Simulation summary

- Ca2HfS4 (I4/mmm): DFT-HSE06 calculated band gap 1.0 eV
- NbPtSi2 (P4/nmm), on the lattice of NbNiSi2: PBEsol+DMFT largest lasting moment of a d shell in the paramagnet 0.089 μB, largest instantaneous moment of a d shell 1.702 μB, mass enhancement of the quasiparticles 1.060
- AgCu$_{2}$Hf$_{3}$ (Cmm2): DFT-r2SCAN volume 18 Å³/atom
- IrPdTi$_{6}$ (I4/mmm): PET-OMat-S (machine-learned potential) lowest optical phonon at the zone centre (negative if imaginary) 95.17 cm⁻¹
- Y2O2BrI (P4mm), +2.25% shear strain between [110] and [001]: rVV10 (remark: without LO-TO splitting) highest zone-center phonon 514 cm-1
- Pt2Si (I4/mmm), -1% uniaxial strain along [001]: DFT-PBEsol resistivity times mean free path, ρλ (in the basal plane) 17.06 10⁻¹⁶ Ω m², resistivity times mean free path, ρλ (along c) 6.191 10⁻¹⁶ Ω m², energy relative to the unstrained cell 0.965 meV/atom, uniaxial stress, positive in tension -1.859 GPa
- In$_{3}$Pd$_{2}$TiZr$_{2}$ (Amm2): DFT-HSE06 (remark: doubtful: the cell isn't fully relaxed) calculated band gap 0.0 eV
- AuF$_{6}$MgNa (P312): DFT (LDA) (remark: doubtful: a missing or small moment may come from starting with too little spin, or none) density of states within about 0.2 eV of the Fermi level 1.039 states/eV per atom